HfCp(NMe2)3 adsorbed on bare θ-TaN(0001), ending in Ta, intact molecule, surface coverage 1.12 nm^-2 by r²SCAN+rVV10 (remark: partly dissociated, with a bond stretched by over 18%; the surface is metastable, as it has a lower form) → shortest bond length between an Hf atom of the adsorbate and an Ta atom of the surface 2.98 Å, shortest bond length between an C atom of the adsorbate and an Ta atom of the surface 2.11 Å, largest Δd(Hf-C) on adsorption 2.428 Å, largest C-C bond length change, adsorbed minus free molecule 0.175 Å